Ni4ZnAl3 (space group P4/mmm)
functional: PET-OMat-S (machine-learned potential)
modulus of rigidity (Hill average): 58.57 GPa
Young's modulus (Voigt–Reuss–Hill average): 156.0 GPa
single-crystal elastic constant C11: 181.0 GPa
single-crystal elastic constant C12: 140.9 GPa
single-crystal elastic constant C13: 141.1 GPa
single-crystal elastic constant C33: 184.9 GPa

cubic AlGaP$_2$ (space group F$\bar{4}$3m)
functional: PET-OMAD-S (machine-learned potential)
energy difference ΔE with respect to the P$\bar{4}$m2 ordered configuration: -1.228 meV per atom

CsRbIn2BrCl5 (space group Imm2)
functional: DFT (PBEsol)
remark: doubtful
hole conductivity effective mass (directional harmonic mean): 0.614 m_0

Ti4Cu5Ni (space group P4/mmm)
functional: DFT (PBE)
computed band gap: 0.00 eV

monoclinic In$_4$AsN$_3$ (space group Cm)
functional: DFT (PBEsol)
volume per atom: 18.2 Å3/atom

hexagonal In$_2$GaAlO$_6$ (space group P$\bar{6}$m2), -1% (11$\bar{2}$0) biaxial strain
functional: rSCAN
computed band gap: 2.52 eV

tetragonal Pb$_5$S$_4$Te (space group I$\bar{4}$m2)
functional: DFT (PBEsol)
m$_e$*: 0.65 m_0

Cs3LuBr6 (space group Fm-3m), at 1.5 GPa
functional: DFT (r2SCAN)
unit cell dimension a: 11.87 Å
ρ: 4.179 g/cm³
avg. NN distance r$_{NN}$: 3.052 Å
shortest Lu–X distance (X in the first shell): 2.694 Å
longest Lu–neighbour distance in the first coordination sphere: 2.694 Å
relative change in volume ΔV/V$_0$: -8.209 %

monoclinic Ba$_4$MnNiO$_6$ (space group Cc)
functional: PBE+U
highest spin moment of any atom: 4.440 μB

orthorhombic Cd$_4$S$_3$Se (space group Pmm2), (001)-plane biaxial strain: +1.6%, cell clamped out of plane
functional: PBEsol0
computed band gap: 2.12 eV

orthorhombic AgPbAlAs$_2$ (space group Pmmm)
functional: PET-OMat-S (machine-learned potential)
E$_f$: 0.17 eV atom⁻¹

mohite (Cu$_2$SnS$_3$), -2.4% [010] uniaxial strain
functional: DFT (PBEsol)
longest Sn–neighbour distance in the first coordination sphere: 2.514 Å
mean lateral strain ε$_{lat}$: 0.797 %

monoclinic NaCu$_7$O$_4$ (space group C2/m)
functional: PBE+D4
hole conductivity effective mass (directional harmonic mean): 1.105 m_0

hexagonal Cu$_6$ZnGe (space group P$\bar{6}$m2), (0001)-plane biaxial strain: +1.6%, cell clamped out of plane
functional: DFT-LDA
density of electronic states g(E) within roughly 0.2 eV on either side of the Fermi level: 0.311 states/eV per atom

B2 InTe
functional: DFT-LDA
remark: doubtful
density of electronic states g(E) within roughly 0.2 eV on either side of the Fermi level: 0.610 states/eV per atom
average Fermi velocity: 7.487 10⁵ m/s

orthorhombic Al$_4$PAs$_3$ (space group Pmm2), +1.5% (001) biaxial strain
functional: DFT (r2SCAN)
computed E$_g$^dir: 1.646 eV